First-principles data

formula  symmetry  method  E_f [eV atom⁻¹]  experiment
BeHCl  #14  r²SCAN+rVV10  -0.88  -
trigonal LiNbO3  -  r²SCANh  -2.81  formation enthalpy = -1338 kJ/mol
Mn2CrBr2Cl4  Pnnm  r²SCAN+U+rVV10  -1.36  -
SrBiF7  #4  DFT (r2SCAN)  -2.76  -